DFT results

An O atom (bonded to 3 Ga; 2.81 Å from the defect) at an O vacancy (charge 0; the missing O was bonded to 2 In and 1 Ga; nearest metals Ga at 1.5 Å, In at 1.8 Å, In at 2.5 Å, Ga at 3.4 Å and Zn at 3.5 Å) in amorphous In-Ga-Zn oxide (In:Ga:Zn = 3:1:2) was studied in HSE06 on r2SCAN geometries (remark: such values missed their lab check; a learned potential made the glass), where its ¹⁷O NMR quadrupolar coupling parameter C_Q equals 6.48 MHz.